Calculated properties

When tungstenite (tungsten(IV) sulfide) (space group P6_3/mmc) ((0001) in-plane biaxial strain of +2%) is calculated with DD-r²SCANH, the calculated electronic band gap is 1.2 eV. Experimentally, unstrained WS2 (P63/mmc) has a band gap of 1.35 eV (indirect, bulk).